Simulation summary

Calculations on Li2InICl2 [I-42m] with HSE06 yield a volume of 27 Å³/atom.